Simulation summary

a shorted capacitor of wurtzite Al0.67Sc0.33N (0001) between Pt(111) electrodes, 8 cation planes thick, ordered alloy with zigzag chains of the rarer cation, at -2% biaxial strain, fcc Pt strained to fit the film, abrupt single-domain model, planes counted from the interface that the polarization points away from / r²SCAN+rVV10 (remark: not checked against measurements) / layer-resolved density of states at E_F for cation layer 7 0.0064 per eV per cation / layer-resolved density of states at E_F for cation layer 8 0.017 per eV per cation